Calculated properties

| formula | space group | method | result |
|---|---|---|---|
| monoclinic BaCu2MnCl8 | C2/m | r²SCAN+U+rVV10 | site-projected magnetic moment of Cu -0.54 μB; site-projected magnetic moment of Mn 4.33 μB |
| orthorhombic FePt2Cu | Pmmm | r2SCAN | unscreened intraband plasma energy 6.52 eV; minimum unscreened ħω_p over polarizations 5.83 eV; Q_LSP (−ε′/ε″) at 633 nm 0.11; opaque-surface solar absorptance α_sol 35 %; T_lum (film thickness 10 nm) 15 %; bandwidth of hyperbolic dispersion 0.00 eV |
| tetragonal Pd6AlSe2 | I4mm | r2SCAN | 11 component of the elastic stiffness tensor in Voigt notation 157 GPa; 12 component of the elastic stiffness tensor in Voigt notation 105 GPa; 13 component of the elastic stiffness tensor in Voigt notation 95.5 GPa; 33 component of the elastic stiffness tensor in Voigt notation 163 GPa; 44 component of the elastic stiffness tensor in Voigt notation 23.9 GPa; 66 component of the elastic stiffness tensor in Voigt notation 56.1 GPa |
| monoclinic MnNpCl5 | C2/c | r²SCAN+U+rVV10 | E_f -1.9 eV atom⁻¹ |
| YTa2Ga2 | I4/mmm | r2SCAN | D(EF) 0.66 per eV per atom |
| orthorhombic HfTi5Rh6 | Immm | r2SCAN | unscreened plasma frequency 3.60 eV; Fermi velocity vF (rms) 3.13 ×10⁵ m/s; resistivity–mean free path product (ρλ) 14.9 ×10⁻¹⁶ Ω m²; ωp,min 3.21 eV; max. plasma freq. 3.88 eV; figure of merit ρλ along the optimal transport axis 10.4 ×10⁻¹⁶ Ω m² |
| monoclinic C2H9Cl2N5 | P21/c | r²SCAN+rVV10 | E_hull 47 meV per atom; cohesion energy 3.96 eV atom⁻¹; density 1.68 g/cm³ |
| YCrF6 | C2/m | r²SCAN+U+rVV10 | Cr–F nearest-neighbor distance 1.89 Å; Y–F nearest-neighbor distance 2.15 Å |
| ZrAu4Ga2 | R-3m | r2SCAN | shear modulus G 26.9 GPa; tensile modulus 75.2 GPa; Poisson's ratio 0.40; density 13.1 g/cm³; bulk modulus of elasticity 116 GPa; universal elastic anisotropy index 0.31 |
| triclinic Ca4Fe9O17 | P1 | r²SCAN+U | 45 component of the elastic stiffness tensor in Voigt notation 0.0 GPa; 46 component of the elastic stiffness tensor in Voigt notation 0.4 GPa; 56 component of the elastic stiffness tensor in Voigt notation 0.0 GPa |
| La6AuSi2 | Immm | r2SCAN | ρλ along the worst axis 58.6 ×10⁻¹⁶ Ω m²; current spin polarisation P -1 % |
| rhombohedral Ba3P2S8 (barium tetrathiophosphate) | R-3m | r²SCAN+rVV10 | calculated band gap Eg 2.0 eV |
| tetragonal Co4PdPt4 | I4/mmm | r2SCAN | E_f -0.1 eV atom⁻¹ |
| hexagonal LaNiZn | P-62m | r2SCAN | absorptive part of the interband relative permittivity at 3 eV 11; absorptive part of the interband relative permittivity at 5 eV 7.0 |
| tetragonal Ti5WZn2 | I4/mmm | r2SCAN | atomic volume 16 Å³ per atom |
| V4Fe3Ru2 | P-3m1 | r2SCAN | magnetisation μ0M 0.56 T; spin polarization at the Fermi level 16 % |
| trigonal BaMgCdAs2 | P3m1 | r²SCAN+rVV10 | avg. Bader charge (Ba) 1.33 e; avg. Bader charge (Mg) 1.59 e; avg. Bader charge (Cd) 0.39 e; avg. Bader charge (As) -1.66 e |
| tetragonal K2MgCdSb2 | P-4m2 | r²SCAN+rVV10 | average volume of potassium atoms by Bader partitioning 23.8 Å^3; average volume of magnesium atoms by Bader partitioning 7.8 Å^3; average volume of cadmium atoms by Bader partitioning 24.6 Å^3; average volume of antimony atoms by Bader partitioning 53.9 Å^3 |
| monoclinic AcCoSbO6 | C2 | r²SCAN+U | energy separation to the next valence band of the same spin 0.09 eV |
| monoclinic Sr2EuUO6 | P21/c | r2SCAN | U–O nearest-neighbor distance 2.12 Å; Eu–O nearest-neighbor distance 2.35 Å; Sr–O nearest-neighbor distance 2.50 Å |
| cubic Au4Si | Im-3m | r2SCAN | optical dielectric constant (real part, 633 nm) -8.8; imaginary dielectric function ε2(633 nm) 25 |
| triclinic C12H14CoN4O6 | P-1 | r²SCAN+rVV10 | average spin moment per Co atom including induced moments 3 μB |
| triclinic Bi2O(SeO4)2 | P-1 | r2SCAN | average volume of bismuth atoms by Bader partitioning 18.9 Å^3; average volume of selenium atoms by Bader partitioning 8.2 Å^3; average volume of oxygen atoms by Bader partitioning 15.4 Å^3 |
| monoclinic CsBeCl3 | C2/m | r²SCAN+rVV10 | E_f -2.0 eV atom⁻¹ |